First-principles data

Within transition-state theory on ωB97M-V//PBE0-D3(BJ), the gas-phase reaction Zr(NEtMe)4 + HF → ZrF(NEtMe)3 + HNEtMe (remark: not checked against measurements; the reactants first form a complex; the barrier from the reactants' complex may be much higher) is found to have a log10 of the rate per molecule in s⁻¹ at a co-reactant partial pressure of 100 Pa and 200 °C of 6.9, a log10 of the rate per molecule in s⁻¹ at a co-reactant partial pressure of 100 Pa and 300 °C of 6.0 and a log10 of the rate per molecule in s⁻¹ at a co-reactant partial pressure of 100 Pa and 400 °C of 5.4.
the gas-phase reaction La(iPrCp)3 + H2O → La(iPrCp)2(OH) + iPrCpH was studied in transition-state theory on r2SCAN-D4//PBE0-D3(BJ) (remark: not checked against measurements; the saddle lies below the separated products; the barrier from the reactants' complex may be much higher), where its log10 of the rate per molecule in s⁻¹ at a co-reactant partial pressure of 100 Pa and 200 °C equals 0.9, its log10 of the rate per molecule in s⁻¹ at a co-reactant partial pressure of 100 Pa and 300 °C equals 1.2 and its log10 of the rate per molecule in s⁻¹ at a co-reactant partial pressure of 100 Pa and 400 °C equals 1.4.